Calculated properties

Within RPBE//rev-vdW-DF2, acac elimination, SiCl3OC(CH3)(CHC(CH3)(O))* → acac* + SiCl3*, on Sc/Si-terminated ScSi(010) (c < a < b axis convention) (acac: acetylacetonate) (remark: a lower, chelated state may have been missed; the path may rise further; it probably has a faster way to split; only an estimate, as no saddle converged) is found to have a forward barrier E_a,fwd, referenced to the adsorbed reactant of 0.11 eV.

The reaction YCl3* + CH3CN(g) → YCl3(CH3CN)* at a top Y atom (originally bonded to 5 O) on clean bixbyite Y2O3(111) (cell area 1.94 nm²) was studied in ωB97M-V//r2SCAN+rVV10 (remark: not checked against measurements; a state may be metastable), where its ΔE of ligand uptake equals -0.16 eV.

vapor-phase SiF2 insertion into a bond of Si(CH3)4 producing CH3Si(CH3)2SiF2CH3 was studied in ωB97M-V//ωB97X-D3(BJ), where its enthalpy of reaction at 298 K equals -117.5 kJ/mol, its ΔG_r at 1 bar and 100 °C equals -64.4 kJ/mol, its ΔG_r at 1 bar and 200 °C equals -49.3 kJ/mol, its ΔG_r at 1 bar and 300 °C equals -34.2 kJ/mol and its ΔG_r at 1 bar and 400 °C equals -19.2 kJ/mol.

Within r2SCAN ΔSCF on r2SCAN+rVV10 geometries, an F atom (bonded to Xe, and to Zr of the surface) of intact adsorbed XeF2 on bare m-ZrO2(-111) surface (surface coverage 0.75 nm⁻²) (remark: not checked against measurements; at best metastable, as a reacted form is lower; less sure, as electrons probably drifted into a level that the hole pulls down) is found to have a chemical shift ΔE_b of the fluorine 1s binding energy relative to fluorine bonded to xenon in XeF2 vapour of -0.96 eV and a screening contribution to the F 1s binding energy shift with respect to F bound to Xe in gaseous XeF2 of -1.89 eV.

gaseous SnH2(PMe3) (name: dihydrido(trimethylphosphine)tin) was studied in G0W0@ωB97X-D3(BJ)//ωB97X-D3(BJ) (remark: not checked against measurements), where its electron binding energy of occupied level 2, numbered downward from the highest with degenerate levels taken together equals 9.7 eV, its electron binding energy of occupied level 3, numbered downward from the highest with degenerate levels taken together equals 9.8 eV, its electron binding energy of occupied level 4, numbered downward from the highest with degenerate levels taken together equals 12.7 eV, its electron binding energy of occupied level 5, numbered downward from the highest with degenerate levels taken together equals 14.4 eV, its electron binding energy of occupied level 6, numbered downward from the highest with degenerate levels taken together equals 14.6 eV and its electron binding energy of occupied level 7, numbered downward from the highest with degenerate levels taken together equals 14.9 eV.

a single Au atom adsorbed on Al(111) at a biaxial strain of −3% was studied in RPBE (remark: the same calculation in r2SCAN+rVV10 missed its lab check on metal adatoms), where its atomic adsorption energy with respect to the isolated atom (negative means binding) equals -2.700 eV.

The Ti_Hf–La_Zr pair in HfZrO4 (HZO) (space group Pc, No. 7) (polar orthorhombic phase, Hf and Zr in alternate (001) planes, charge 0, spin 1/2, about C1 symmetry, nucleus: Zr with 7 O at 2.03 to 2.29 Å, 2.17 Å from the atom with the most spin) was studied in DD-PBE0 on HSE06 geometries (remark: a lower, rearranged state exists; the isotropic part is numerically unsure by about 3 MHz; the isotropic part lacks core polarization), where its isotropic component of the ⁹¹Zr hyperfine tensor equals 12.3 MHz.

The etch step NF3(g) → F (on 1 Ga) + NF2 (on 1 As) (NF3 breaking its N-F bond) on pristine GaAs(110) (in-plane cell area of 1.35 nm²) was studied in r2SCAN+rVV10 (remark: charges from the smooth valence density), where its Bader charge Q_B (reacting Ga, TS) equals 0.77 e, its Bader charge Q_B (reacting N, TS) equals 0.85 e and its Bader charge Q_B (reacting F, TS) equals -0.41 e.

Within LAK on r2SCAN geometries, an H on metal at an O vacancy holding one H (charge +1) in non-crystalline In–Ga–Zn oxide with [In]:[Ga]:[Zn] = 5:1:6 (remark: such values missed their lab check, which had only other elements; a learned potential made the glass; some sites include a lasting rearrangement of the glass) is found to have a mean ²H abs(C_Q), 6 sites bonded to 1 In and 1 Zn of 0.049 MHz.

Within a mean-field microkinetic model on RPBE//rev-vdW-DF2 (worse than guessing on published processes), the thermal ALD process Ni(CH2CHCH2)(C5H5) → SiH3N(CH3)2 for NiSi on NiSi(010) with mixed Ni/Si termination, axes b < a < c (doses: 10 Pa for 2 s then 100 Pa for 10 s, with 5 s purges) (remark: this model missed its lab check; growth from the precursor alone may be false; the precursor already loosens a ligand as it lands; the model has no sink for the precursor's carbon, so any that stays limits growth; saturation is unsure, as dense layers rebuild the surface) is found to have a lowest deposition temperature within the ALD window, scanned from 50 to 400 °C of 75 °C.

Vanadium (V, which isn't a vacancy) on C's site in C (space group Fd-3m) (charge -1, spin 1, about Td symmetry, nucleus: C with 4 C at 1.52 to 1.54 Å, 5.06 Å from the atom with the most spin, mean of 12 alike) was studied in PBEsol on HSE06 geometries, where its ¹³C isotropic hyperfine parameter a_iso equals 1.32 MHz, its dipolar ¹³C hyperfine coupling constant T (A∥ = a_iso + 2T) equals 0.10 MHz and its Voronoi atomic spin population ρ equals 0.001 electrons.

Within rev-vdW-DF2, the reaction Ti(CH3)Cl3* → Ti(CH2)Cl3* + H* on Si-terminated C54-TiSi2(111) precovered with 17.6 Ti per nm² (1.36 nm² cell) (remark: this method missed its lab check on clean surfaces' barriers; the program warned about an electronic state) is found to have a transition-state energy referenced to the vapor-phase reactant of -5.13 eV.